Calculated properties

According to DFT-PBE, TaC (P3m1) has an a of 3.460 angstrom and a length of lattice vector c of 13.58 angstrom.
According to DFT-r2SCAN, ordered Mg0.5Cd0.5S (P4/mmm) has an a of 3.782 angstrom and a length of lattice vector c of 5.354 angstrom.
According to DFT-r2SCAN, B substituting for Ge in SnGeSiN4 (P21/m) (25% B) has an a of 7.985 angstrom, a unit cell dimension b of 3.076 angstrom, a length of lattice vector c of 8.093 angstrom, an average distance from the dopant site to its 4 nearest neighbors of 1.613 angstrom and an atomic volume change ΔΩ/Ω0 of -3.828 %.
At the DFT-PBEsol level, a sheet of Sc2SeS2 shows an a of 3.716 angstrom, an average distance from each atom to its closest neighbor of 2.556 angstrom, a thickness between the outermost atoms of 5.948 angstrom and a mean interatomic distance between sulfur and its 3 nearest neighbouring atoms of 2.584 angstrom.
At the DFT (LDA) level, Mg4CdCuO6 (P2/m) shows an a of 5.261 angstrom, a unit cell dimension b of 2.962 angstrom and a length of lattice vector c of 7.539 angstrom.
According to PBE+D3(BJ), a Cl atom occupying a Se lattice site (ClSe) (site 1 of 2) in 3R-molybdenum diselenide (R3m) (doped with 12.5% chlorine and biaxially strained by -0.75% in the (0001) plane) has an a of 3.259 angstrom, a length of lattice vector c of 19.09 angstrom, an average distance from the dopant site to its 3 nearest neighbors of 2.485 angstrom and an atomic volume change ΔΩ/Ω0 of 0.094 %.
According to DFT-r2SCAN, ordered SnS0.5Te0.5 (R-3m) has an a of 4.316 angstrom and a length of lattice vector c of 20.95 angstrom.
At the DFT-PBEsol level, La substituting for Sr in SrPtSi (P213) (1 in 8) shows an a of 6.458 angstrom, an average distance from the dopant site to its 20 nearest neighbors of 3.612 angstrom and an atomic volume change ΔΩ/Ω0 of -0.635 %.
At the PBE+D3(BJ) level, a Cr atom occupying a vanadium lattice site (Cr_V) in WVS2Te2 (P-6m2) (1/4 substitution) shows an a of 3.271 angstrom, a length of lattice vector c of 13.03 angstrom, an average distance from the dopant site to its 6 nearest neighbors of 2.627 angstrom and an atomic volume change ΔΩ/Ω0 of -0.033 %.
According to DFT-PBE, an O atom occupying a N lattice site (ON) (site 1 of 3) in HfZrNbN3 (C2) (1/15 substitution) has an a of 5.513 angstrom, a unit cell dimension b of 9.684 angstrom, a length of lattice vector c of 3.191 angstrom, an average distance from the dopant site to its 6 nearest neighbors of 2.386 angstrom and an atomic volume change ΔΩ/Ω0 of 0.414 %.
According to DFT-PBEsol, ordered Ta0.25Nb0.75O2 (Cmmm) has an a of 6.948 angstrom, a unit cell dimension b of 6.961 angstrom and a length of lattice vector c of 5.786 angstrom.
At the DFT-r2SCAN level, a Cd atom occupying an Al lattice site (CdAl) in NiAl2 (P-3m1) (with 25% cadmium) shows an a of 2.818 angstrom, a length of lattice vector c of 6.287 angstrom, an average distance from the dopant site to its 3 nearest neighbors of 2.742 angstrom and an atomic volume change ΔΩ/Ω0 of 7.480 %.